DFT results

| compound | space group | theory | result |
|---|---|---|---|
| Cl₈Cu₂OsTl | P1̄ | r2SCAN+rVV10 | sizes of spin moments (with spin-orbit coupling, Cu) 0.31 μB; sizes of spin moments (with spin-orbit coupling, Os) 1.08 μB |
| Co₃Pt₂V₃ | Pmmm | r2SCAN | absorption of a small sphere in water (400 to 700 nm) 8.8 μm²/μm³; absorption of a small sphere in water (700 to 1350 nm) 3.6 μm²/μm³ |
| FeGeLaN | P4/nmm | r2SCAN | states at the Fermi level per eV per atom of its element (La 5d) 0.25; states at the Fermi level per eV per atom of its element (La 4f) 0.049; states at the Fermi level per eV per atom of its element (Fe 3d) 0.63; states at the Fermi level per eV per atom of its element (Ge 4s) 0.019; states at the Fermi level per eV per atom of its element (Ge 4p) 0.23; states at the Fermi level per eV per atom of its element (N 2p) 0.062 |
| O₁₁Pr₂Te₄ | C2/c | r2SCAN | mean Bader basin volume (Pr) 16.4 Å³; mean Bader basin volume (Te) 18.4 Å³; mean Bader basin volume (O) 14.7 Å³ |